Formula; System; Theory; Result
gaseous RuMe; name: methylruthenium; ωB97M-V without VV10//ωB97X-D3(BJ); electric dipole moment 2.04 D
gaseous Cd(NEt2)2; -; PBE0-D3(BJ); "molecular dipole moment 0.31 D; ε_HOMO -5.34 eV; calculated HOMO–LUMO gap 5.02 eV; zero-point vibrational correction 721.2 kJ mol⁻¹; standard molar entropy at 298 K 540 J/(mol K); harmonic wavenumber of the most intense infrared absorption 2917 cm-1"
gaseous Ru(allyl)2(CO)2; name: bis(allyl)dicarbonylruthenium; ωB97M-V without VV10//ωB97X-D3(BJ); electric dipole moment 1.90 D
gaseous Mn(SiH3)(CO)5; -; PBE0-D3(BJ); "molecular dipole moment 0.74 D; ε_HOMO -7.92 eV; calculated HOMO–LUMO gap 6.70 eV; zero-point vibrational correction 182.5 kJ mol⁻¹; standard molar entropy at 298 K 500 J/(mol K); harmonic wavenumber of the most intense infrared absorption 2117 cm-1"
gaseous ZrF2(NH2); name: amidodifluorozirconium; ωB97M-V without VV10//ωB97X-D3(BJ); electric dipole moment 2.31 D
isolated system of one neutral phosphorus atom and one neutral cadmium atom; lowest state found, a positive value means Cd is the positive end of the dipole; scalar-relativistic r2SCAN; "dipole at 1.2 Å internuclear separation 0.81 D; dipole at 1.3 Å internuclear separation 1.17 D; dipole at 1.4 Å internuclear separation 1.56 D; dipole at 1.5 Å internuclear separation 1.96 D; dipole at 1.6 Å internuclear separation 2.36 D; dipole at 1.8 Å internuclear separation 3.09 D"
gaseous Ag(hfac)(NH3); hfac: hexafluoroacetylacetonato; PBE0-D3(BJ); "molecular dipole moment 9.12 D; ε_HOMO -6.86 eV; calculated HOMO–LUMO gap 5.16 eV; zero-point vibrational correction 274.8 kJ mol⁻¹; standard molar entropy at 298 K 558 J/(mol K); harmonic wavenumber of the most intense infrared absorption 1185 cm-1"
an isolated pair of neutral Fe and As atoms; lowest electronic state found, positive if the As end is positive; scalar-relativistic r2SCAN; "dipole at 0.6 Å internuclear separation 2.08 D; dipole at 0.7 Å internuclear separation 0.91 D; dipole at 0.8 Å internuclear separation 0.80 D; dipole at 0.9 Å internuclear separation 0.23 D; dipole at 1 Å internuclear separation -0.74 D; dipole at 1.1 Å internuclear separation 1.70 D"
gaseous Al(N(CH3)2)2(HCOO); -; ωB97X-D3(BJ); electric dipole moment 1.24 D
isolated system of one neutral barium atom and one neutral lead atom; lowest state found, a positive value means Pb is the positive end of the dipole; scalar-relativistic r2SCAN; "dipole at 2.6 Å internuclear separation -6.32 D; dipole at 2.8 Å internuclear separation -7.45 D"
gaseous BMe2(NCO); -; PBE0-D3(BJ); "molecular dipole moment 2.18 D; ε_HOMO -8.11 eV; calculated HOMO–LUMO gap 7.13 eV; zero-point vibrational correction 238.5 kJ mol⁻¹; standard molar entropy at 298 K 358 J/(mol K); harmonic wavenumber of the most intense infrared absorption 2407 cm-1"
gaseous Ru(acac)3; acac: acetylacetonato; PBE0-D3(BJ); "molecular dipole moment 0.67 D; ε_HOMO -5.44 eV; calculated HOMO–LUMO gap 3.17 eV; zero-point vibrational correction 894.8 kJ mol⁻¹; standard molar entropy at 298 K 703 J/(mol K); harmonic wavenumber of the most intense infrared absorption 1629 cm-1"
gaseous Cu(NMe2); -; PBE0-D3(BJ); "molecular dipole moment 2.34 D; ε_HOMO -5.20 eV; calculated HOMO–LUMO gap 2.99 eV; zero-point vibrational correction 211.9 kJ mol⁻¹; standard molar entropy at 298 K 315 J/(mol K); harmonic wavenumber of the most intense infrared absorption 2937 cm-1"
isolated system of one neutral beryllium atom and one neutral ruthenium atom; lowest state found, a positive value means Ru is the positive end of the dipole; scalar-relativistic r2SCAN; "dipole at 0.4 Å internuclear separation 2.26 D; dipole at 0.45 Å internuclear separation 2.54 D; dipole at 0.5 Å internuclear separation 2.80 D; dipole at 0.6 Å internuclear separation 3.17 D; dipole at 0.7 Å internuclear separation 3.25 D; dipole at 0.8 Å internuclear separation 3.06 D"
gaseous ScCl3(OH2); -; PBE0-D3(BJ); "molecular dipole moment 5.11 D; ε_HOMO -8.74 eV; calculated HOMO–LUMO gap 6.85 eV; zero-point vibrational correction 75.0 kJ mol⁻¹; standard molar entropy at 298 K 397 J/(mol K); harmonic wavenumber of the most intense infrared absorption 474 cm-1"
gaseous CuF(vtms); name: fluoro(vinyltrimethylsilane)copper; ωB97M-V without VV10//ωB97X-D3(BJ); electric dipole moment 5.87 D